Computed values

zinc-blende AlP (space group F-43m), interstitial Pt / r²SCAN / nearest-neighbor Pt-P distance (charge state +2) 2.20 Å / nearest-neighbor Pt-P distance (charge state +1) 2.32 Å